DFT results

When Ta2Se in P4/nmm is calculated with GGA-PBEsol, the phonon contribution to the resistivity at T = 300 K along the best-conducting axis is 81.06 uOhm cm, the resistivity anisotropy ρ_max/ρ_min is 1.63 and the ρ(300 K) for 8 nm × 8 nm wire is 112.1 uOhm cm.

We ran r²SCAN on NiLaP in P63/mmc and found that its phonon contribution to the resistivity at T = 300 K along the best-conducting axis is 49.79 uOhm cm.

We ran GGA-PBEsol on Hg3AuBaCs in P3m1 and found that its phonon contribution to the resistivity at T = 300 K along the best-conducting axis is 65.42 uOhm cm, its resistivity anisotropy ρ_max/ρ_min is 5.16, its phonon-limited electrical resistivity at 77 K from the Ziman formula is 21.64 uOhm cm, its phonon-limited TCR at 300 K is 0.34 % per K, its τ_Drude(300 K) is 5.5 fs and its plasma frequency (PBEsol) is 3.16 eV.

When Ti2CN in R-3m is calculated with GGA-PBEsol, the phonon contribution to the resistivity at T = 300 K along the best-conducting axis is 11.74 uOhm cm, the resistivity anisotropy ρ_max/ρ_min is 1.02, the phonon-limited electrical resistivity at 77 K from the Ziman formula is 0.48 uOhm cm, the phonon-limited TCR at 300 K is 0.508 % per K, the τ_Drude(300 K) is 10.5 fs and the plasma frequency (PBEsol) is 6.28 eV.

We ran GGA-PBEsol on Ir2CsAs2 in I4/mmm and found that its phonon contribution to the resistivity at T = 300 K along the best-conducting axis is 21.90 uOhm cm, its resistivity anisotropy ρ_max/ρ_min is 4.25, its phonon-limited electrical resistivity at 77 K from the Ziman formula is 5.43 uOhm cm, its phonon-limited TCR at 300 K is 0.35 % per K, its τ_Drude(300 K) is 15.1 fs and its plasma frequency (PBEsol) is 3.32 eV.

When Pt3InAl2 in P6/mmm is calculated with GGA-PBEsol, the phonon contribution to the resistivity at T = 300 K along the best-conducting axis is 3.79 uOhm cm, the resistivity anisotropy ρ_max/ρ_min is 10.04, the phonon-limited electrical resistivity at 77 K from the Ziman formula is 1.82 uOhm cm, the phonon-limited TCR at 300 K is 0.35 % per K, the τ_Drude(300 K) is 14.7 fs and the plasma frequency (PBEsol) is 5.94 eV.

We ran r²SCAN on In2Ca in P63/mmc and found that its phonon contribution to the resistivity at T = 300 K along the best-conducting axis is 26.11 uOhm cm, its resistivity anisotropy ρ_max/ρ_min is 2.19, its phonon contribution to the resistivity at 77 K (Ziman formula, r2SCAN meta-GGA) is 6.16 uOhm cm, its phonon-limited temperature coefficient of resistivity α (r2SCAN, 300 K) is 0.349 % per K, its Drude relaxation time at 300 K (r2SCAN) is 37.2 fs and its Drude plasma frequency calculated with r2SCAN is 2.03 eV.

When NaZnSb (sodium zinc antimonide) in P4/nmm is calculated with GGA-PBEsol, the phonon contribution to the resistivity at T = 300 K along the best-conducting axis is 235.14 uOhm cm and the resistivity anisotropy ρ_max/ρ_min is 12.21.